Computed values

- Pa-3 SrN2O6(100) on F-43m ZnS(100): r2SCAN+rVV10 with HSE06 band edges VBM of SrN2O6 relative to ZnS -3.20 eV, CBM of SrN2O6 relative to ZnS -0.823 eV
- Cc Cu2GeS3(010) on Immm LiC(101), fit 2: r2SCAN+rVV10 with HSE06 band edges VBM of Cu2GeS3 relative to LiC 1.98 eV, CBM of Cu2GeS3 relative to LiC -1.44 eV
- rhombohedral MoS2(0001)/InP(111)B: r2SCAN+rVV10 with HSE06 band edges VBM of MoS2 relative to InP 0.621 eV, CBM of MoS2 relative to InP 0.650 eV
- AgAlTe2(101)/HfS2(0001): r2SCAN+rVV10 with HSE06 band edges VBM of AgAlTe2 relative to HfS2 1.18 eV, CBM of AgAlTe2 relative to HfS2 1.30 eV
- hexagonal GaN(10-10)/K2PtS2(011): r2SCAN+rVV10 with HSE06 band edges VBM of GaN relative to K2PtS2 -0.551 eV, CBM of GaN relative to K2PtS2 0.244 eV
- SrN2O6(100)/Ga2AsP(001) [zincblende (100)]: r2SCAN+rVV10 with HSE06 band edges VBM of SrN2O6 relative to Ga2AsP -4.40 eV, CBM of SrN2O6 relative to Ga2AsP -0.375 eV
- MoO3(100)/La2TiO5(001): r2SCAN+rVV10 with HSE06 band edges VBM of MoO3 relative to La2TiO5 -2.07 eV, CBM of MoO3 relative to La2TiO5 -3.96 eV
- Fm-3m HfO2(111) on F-43m BeSe(111)B, fit 3: r2SCAN+rVV10 with HSE06 band edges VBM of HfO2 relative to BeSe -1.53 eV, CBM of HfO2 relative to BeSe 0.569 eV